Calculated properties

| crystal | symmetry | system | theory | remark | result | lab value |
|---|---|---|---|---|---|---|
| Tb2O2S | P-3m1 | at 600 K | r²SCAN | - | cubic forces at classical thermal displacements percent of harmonic 20; four phonon percent of heat carrying phonons scattering 8; tunnelling percent of conductivity 2 | - |
| orthorhombic Cu2S2Se2SiZn | Fmm2 | calculated at 600 K | r²SCAN | - | frequency below which heat is carried in 100 nm grains (50%) 47 cm-1; frequency below which heat is carried in 100 nm grains (90%) 87 cm-1 | - |
| TaO2 | Pbca | - | r²SCAN | - | formation energy -2.84 eV per atom | - |
| MnAl2O4 | Imma | at 600 K | r2SCAN+U | - | median free path (heat carriers) 26 nm; median speed (heat carriers) 4.5 km/s; median lifetime (heat carriers) 4.9 ps | - |
| tetragonal HgMgS2 | I-42d | calculated at 300 K | r²SCAN | - | lattice thermal conductivity within one 100 nm grain (a) 0.85 W/(m K); lattice thermal conductivity within one 100 nm grain (b) 0.85 W/(m K); lattice thermal conductivity within one 100 nm grain (c) 0.83 W/(m K) | - |
| tetragonal Ge2Ni9S2 | I-4m2 | - | r²SCAN | - | resistivity rise at 300 K 0.37 % per K; resistivity at 77 K 8.3 μΩ cm; resistivity of 8nm wire along best of three axes at 300 K 51 μΩ cm; current weighted mean free path at 300 K 3.4 nm; Drude lifetime at 300 K 12 fs; electronic thermal conductivity by Wiedemann Franz at 300 K 13 W/(m K) | - |
| GaCrSbO6 | P42nm | at 600 K | r2SCAN+U | - | cubic forces at classical thermal displacements percent of harmonic 19; four phonon percent of heat carrying phonons scattering 6; tunnelling percent of conductivity 11 | - |
| monoclinic Ba2Nb6O21Te2 | C2/m | negative charge carriers (e⁻) | r2SCAN + spin-orbit coupling | - | Seebeck coefficient at 900 K (doping 1e+18 per cm³) -771 μV/K; Seebeck coefficient at 900 K (doping 1e+19 per cm³) -573 μV/K; Seebeck coefficient at 900 K (doping 1e+20 per cm³) -375 μV/K; Seebeck coefficient at 900 K (doping 1e+21 per cm³) -177 μV/K | - |
| BaAgScSe3 | P21/m | - | r2SCAN+rVV10 | - | rms displacement at 298 K (Ag, a) 0.151 Å; rms displacement at 298 K (Ag, b) 0.124 Å; rms displacement at 298 K (Ag, c) 0.115 Å; rms displacement at 298 K (Ba, a) 0.110 Å; rms displacement at 298 K (Ba, b) 0.089 Å; rms displacement at 298 K (Ba, c) 0.110 Å | - |
| cubic GaIrMgTi | F-43m | calculated at 300 K | r²SCAN | - | lattice thermal conductivity 8.5 W/(m K); isotopically pure lattice thermal conductivity 8.6 W/(m K); lattice thermal conductivity in 100 nm grains 6.1 W/(m K); lattice thermal diffusivity 3.3 mm²/s; isochoric heat capacity 2.53 MJ/(m³ K); heat capacity weighted anharmonic linewidth percent of frequency 1.1 | - |
| tetragonal AuBr3Cs perovskite | I4/mmm | calculated at 300 K | r2SCAN+rVV10 | - | median free path (heat carriers) 4.2 nm; median speed (heat carriers) 1.3 km/s; median lifetime (heat carriers) 3.3 ps | - |
| rhombohedral O9Te4 | R-3 | - | r2SCAN+rVV10 | - | percent change of axes for 1 percent of volume (a) 0.14; percent change of axes for 1 percent of volume (c) 0.72 | - |
| wurtz-stannite Ag2CdS4Si | - | negative charge carriers (e⁻) | r2SCAN + spin-orbit coupling | - | Seebeck coefficient at 300 K (doping 1e+18 per cm³) -302 μV/K; Seebeck coefficient at 300 K (doping 1e+19 per cm³) -128 μV/K; Seebeck coefficient at 300 K (doping 1e+20 per cm³) -34 μV/K | - |
| CaMg3O4 | Cmmm | electrons | r2SCAN + spin-orbit coupling | - | highest power factor over relaxation time (300 K) 2.5 ×10¹⁰ W/(m K² s); highest power factor over relaxation time (600 K) 7.0 ×10¹⁰ W/(m K² s); highest power factor over relaxation time (900 K) 13 ×10¹⁰ W/(m K² s) | - |
| hexagonal Cl3MnRb | P63/mmc | - | HSE06 | - | electronic permittivity 2.93; refractive index 1.71; birefringence 0.018; reflectance below the gap 0.069; electronic polarisability 12.1 Å³ per formula unit | refractive index = 1.6869 (hexagonal, at 643.3 nm, in the basal plane) |
| GeP2S6 | R3 | - | r2SCAN+rVV10 and r2SCAN | - | largest shear thickness coupling k2 1.5 %; largest clamped film e31f 0.35 C/m²; largest harvesting figure 0.92 GPa | - |
| Cu3TaTe3S | R3m | at 600 K | r2SCAN+rVV10 | - | cubic forces at classical thermal displacements percent of harmonic 26; four phonon percent of heat carrying phonons scattering 14; tunnelling percent of conductivity 3 | - |
| rhombohedral Nb2Ru3Sn2 | R3m | calculated at 300 K | r²SCAN | - | median free path (heat carriers) 48 nm; median speed (heat carriers) 2.8 km/s; median lifetime (heat carriers) 14 ps | - |
| CaBi2RuO8 | P2/m | - | r²SCAN | without LO-TO splitting | highest zone-center phonon frequency 641 cm⁻¹ | - |
| monoclinic KSe8V5 | Cm | - | r²SCAN | - | vibrational free energy (50 K) 30 meV/atom; vibrational free energy (100 K) 26 meV/atom; vibrational free energy (200 K) 6 meV/atom; vibrational free energy (298 K) -24 meV/atom; vibrational free energy (600 K) -160 meV/atom; vibrational free energy (1000 K) -400 meV/atom | - |
| triclinic Cr2CuO8Sr | P-1 | calculated at 300 K | r²SCAN | - | lattice thermal conductivity 1.3 W/(m K); isotopically pure lattice thermal conductivity 1.3 W/(m K); lattice thermal conductivity in 100 nm grains 1.2 W/(m K); lattice thermal diffusivity 0.52 mm²/s; isochoric heat capacity 2.45 MJ/(m³ K); heat capacity weighted anharmonic linewidth percent of frequency 6.2 | - |
| orthorhombic DyLiO2 | Pnma | calculated at 300 K | r²SCAN | - | lattice thermal conductivity within one 100 nm grain (a) 3.2 W/(m K); lattice thermal conductivity within one 100 nm grain (b) 5.6 W/(m K); lattice thermal conductivity within one 100 nm grain (c) 2.7 W/(m K) | - |
| trigonal BaHfO8V2 | P-3m1 | - | r²SCAN | - | strongest infrared line 746 cm-1; strongest infrared line's intensity 9479 km/mol; total infrared intensity 14740 km/mol; highest polar longitudinal frequency 988 cm-1 | - |
| hexagonal AlN3Ti4 | P63/mmc | - | r²SCAN | - | resistivity at 300 K 45.0 μΩ cm | resistivity = 200 μΩ cm (ceramic) |